Simulation summary

Task: estimate the r2SCAN-D4//ωB97X-D3(BJ) result for the gas-phase dissociative ionization e⁻ + ReO3Me → ReO3 + CH3⁺ + 2 e⁻ (remark: not checked against measurements).
Answer: 0 K thermochemical threshold energy 13.55 eV

Q: What does HSE06 on r2SCAN geometries give for a Zn atom (bonded to 4 O; 2.13 Å from the defect) at interstitial H (charge -1; as a hydroxyl; nearest metals Zn at 2.1 Å, Ga at 2.3 Å, Ga at 2.5 Å, In at 2.9 Å and In at 3.2 Å) in amorphous InGaZnO4 (cooled at 270 K/ps) (remark: such values missed their lab check; a learned potential made the glass; metals trap two of the electrons, and in HSE06 such forms are almost never as stable as charge +1; includes a lasting rearrangement of the glass)?
A: The ⁶⁷Zn C_Q is 26.5 MHz.

Q: What does ωB97M-V//ωB97X-D3(BJ) give for the gas-phase dissociation ZnH(NHtBu) → Zn(NHtBu) + H (remark: not checked against measurements)?
A: The ΔE_diss(0 K) is 3.53 eV.

Q: What does ωB97M-V//ωB97X-D3(BJ) give for the gas-phase dissociative ionization e⁻ + HfCp2(OH) → HfCp(OH)⁺ + Cp + 2 e⁻ (remark: not checked against measurements)?
A: The 0 K thermochemical threshold energy is 10.43 eV.

Q: What does rev-vdW-DF2 give for H2O2 on clean NiAl(110) (molecular adsorption, coverage 1.08 nm⁻²) (remark: at best metastable, as a reacted form is lower in r2SCAN+rVV10)?
A: The shortest adsorbate–surface O–Al distance is 2.00 angstrom.

Task: estimate the ωB97X-D3(BJ) result for the gas-phase reaction MoCl5 + HOSiH2OSiH2OH → Mo(OSiH2OSiH2OH)Cl4 + HCl (second reactant: a molecular model of a pair of neighbouring silanols; surface modeled: silica).
Answer: r(Mo–Cl) of the reacting bond in the first reactant 2.28 angstrom, MBO of the reacting Mo–Cl bond in reactant 1 1.13, Mo partial charge in the first reactant (Hirshfeld scheme) 0.65 e, H-O distance (shorter reacting bond in the second reactant) 0.96 Å, H-O Mayer bond order (shorter reacting bond in the second reactant) 0.94 and H-O distance (longer reacting bond in the second reactant) 0.97 Å

Q: What does RPBE on r2SCAN geometries give for S on Si's site at the stacking fault on (110) in molybdenum disilicide (I4/mmm, #139) (1/4[1-11] translation across the fault plane) (remark: not checked against measurements)?
A: The ΔE_seg (site adjacent to the fault plane, nearest position, negative = segregation favored) is 0.414 eV and the segregation energy at the lowest-energy site near the fault (negative = bound) is 0.045 eV.

Q: What does binary-encounter-Bethe (BEB) theory on Hartree-Fock orbitals with an ωB97M-V threshold give for gaseous HfCl(OMe)2 (name: chlorodimethoxohafnium) (remark: not checked against measurements; Hartree-Fock's electronic state may differ from DFT's)?
A: The total EI cross section (50 eV) is 14.6 Å², the total EI cross section (70 eV) is 15.7 Å², the total EI cross section (100 eV) is 15.4 Å², the total EI cross section (200 eV) is 12.5 Å², the total EI cross section (500 eV) is 7.46 Å² and the total EI cross section (1000 eV) is 4.55 Å².

Task: estimate the LAK on r2SCAN geometries result for an O atom (bonded to 1 In and 3 Zn; 2.67 Å from the defect) at an O vacancy (charge +2; the missing O was bonded to 4 Zn; nearest metals Zn at 2.0 Å, Zn at 2.1 Å, Zn at 2.2 Å, Zn at 2.8 Å and Zn at 3.3 Å) in amorphous oxide with a metal composition of In:Ga:Zn = 1:1:4 (remark: such values missed their lab check; a learned potential made the glass).
Answer: electric quadrupole coupling constant C_Q of the O-17 nucleus -1.24 MHz

Task: estimate the DFT-PBEsol result for Sc-for-Al substitution at the coincidence-site-lattice interface of Al3Sc(111) with O-terminated α-quartz SiO2(0001) (interface area per antisite atom 0.87 nm², commensurate at 3:4 surface cells, 30° twist, SiO2 strains 1.7% / 1.7%) (remark: the same calculation in r2SCAN missed its lab check; an idealized interface, with no sites tried inside the SiO2; the partner has distorted; a lower structure may exist; the conductor would break within itself first; the fracture surfaces are metastable; the bare oxygen-rich face may have a lower form).
Answer: ΔW_sep per antisite (Rice–Wang), antisite on the Al3Sc fracture surface, negative if embrittling 1.10 eV

Task: estimate the ωB97M-V//ωB97X-D3(BJ) result for the gas-phase dissociation Me-amd → CH3NC(CH3)N + CH3 (parent molecule: the neutral radical of the N,N'-dimethylacetamidinato ligand) (remark: not checked against measurements).
Answer: ΔE_diss(0 K) 3.16 eV

Task: estimate the G₀W₀@r2SCAN + r2SCAN relaxation energies result for a tantalum interstitial in cubic yttrium(III) oxide (Ia-3, #206) (remark: a lower state may be missing; spin-orbit coupling matters here, and is left out; less sure for a partly filled d or f shell; an unsure finite-size correction; the host's gap may be too narrow; not converged with the cell's size; not checked against measurements).
Answer: (5+/4+) CTL above the VBM 3.04 eV

Task: estimate the scalar-relativistic Hartree-Fock result for a pair of neutral Nb and Rh atoms in vacuum (most stable electronic state found within the spin-unrestricted approach) (remark: unlike r2SCAN's).
Answer: net number of unpaired electrons at 0.4 Å 4, net number of unpaired electrons at 0.45 Å 4, net number of unpaired electrons at 0.7 Å 4, net number of unpaired electrons at 1.1 Å 4 and net number of unpaired electrons at 1.3 Å 0.00

Q: What does optB88-vdW//rev-vdW-DF2 give for the dissociation of Mo(HN(CH3)2)(NH)* into Mo(NH)* and HN(CH3)2* on Mo/N-terminated β-Mo2N(001) (remark: the same calculation in rev-vdW-DF2 missed its lab check)?
A: The E_TS − E_IS, with the adsorbed reactant as initial state is 1.20 eV.

Task: estimate the ωB97M(2)//PBE0-D3(BJ) result for the gas-phase reaction Hf(NMe2)3(OMe) → Hf(NMe2)2(OMe) + NMe2 (remark: not checked against measurements).
Answer: BDE_298 393.4 kJ/mol

Task: estimate the RPBE on rescaled rev-vdW-DF2 geometries result for O in place of one Pt atom 4.0 Å below the Si-terminated PtSi(011) surface (axes b < a < c, O relaxes off the site) (remark: the same calculation in rev-vdW-DF2 missed its lab check on pure metals).
Answer: ΔE for host + H2O(g) → host with O replacing one Pt + H2(g) + Pt(s) 1.63 eV

Task: estimate the CCSD(T)//ωB97X-D3(BJ) result for the Hf(SH)3⁺ + SH⁻ channel in the electron-impact ion-pair dissociation of gas-phase Hf(SH)4 (remark: not checked against measurements).
Answer: 0 K thermochemical threshold energy 8.85 eV

Task: estimate the PBE0-D3(BJ)//ωB97X-D3(BJ) result for the gas-phase dissociative ionization e⁻ + ZnCl(acac) → ZnCl⁺ + acac + 2 e⁻ (acac: acetylacetonato) (remark: not checked against measurements).
Answer: 0 K thermochemical threshold energy 13.00 eV

Q: What does a collision-limit estimate on ωB97M-V//PBE0-D3(BJ) with Lindemann falloff give for the gas-phase reaction Rh(MeCp)(chd) → Rh(cyclo[CH2CHCHCHCHCH])(MeCp) + H (chd: 1,3-cyclohexadiene) (remark: not checked against measurements)?
A: The lg(k_upper / s⁻¹) at 300 °C, 100 Pa of N2 is -13.6.

Task: estimate the rev-vdW-DF2 result for the bond scission of adsorbed W(OH) that gives WO* and H* on tungsten (110).
Answer: TS O···H distance (bond cleavage) 1.26 angstrom, absolute value of the transition-state imaginary frequency, frozen slab 1480 cm^-1, transition-state net Bader charge of the adsorbate -0.46 e and ZPE correction to E_a,fwd -0.14 eV

Q: What does HSE06//r2SCAN+rVV10 give for the reaction 1/2 F2(g) → F(surface) on initially bare Ge(100), with buckled dimers (p(2×2)), after adsorbing 12.5 F per nm² (1.28 nm² cell) (remark: r2SCAN+rVV10 missed its lab check on metals; a rebuilt layer, which a real surface needn't reach)?
A: The average reaction energy from zero to this coverage is -3.43 eV and the mean energy of reaction for raising the coverage from 9.4 per nm² to this value is -3.20 eV.

Q: What does LC-ωPBE-D3(BJ)/SMD//B3LYP-D4 give for aqueous-phase Ge–H bond breaking by the HF2⁻ ion in Ge(GeH3)F2-H (a molecular model of germanium) (3 additional explicit water molecules, 1 M etchant, associative mechanism) (remark: this method missed its lab check; in ωB97M-V/SMD it lies below a neighboring minimum, so is no barrier from that side)?
A: The TS2 free energy at 25 °C referenced to infinitely separated reactants (Ge-F bond forming, 2 H transfers) is 63.1 kJ/mol.

Task: estimate the harmonic transition-state theory on RPBE//rev-vdW-DF2 result for COH(ads) → OH(ads) + C(ads) on Al-terminated Al3Ti(110).
Answer: log10 of the forward rate constant in s⁻¹ at 200 °C 7.5, log10 of the forward rate constant in s⁻¹ at 300 °C 8.4 and log10 of the forward rate constant in s⁻¹ at 400 °C 9.0

Q: What does a collision-limit estimate on PBE0-D3(BJ) with Lindemann falloff give for the gas-phase reaction Al(Me-amd)(CH3)2 → Al(Me-amd)(CH3) + CH3 (Me-amd: N,N'-dimethylacetamidinate) (remark: not checked against measurements)?
A: The lg(k_upper / s⁻¹) at 300 °C, 100 Pa of N2 is -12.7.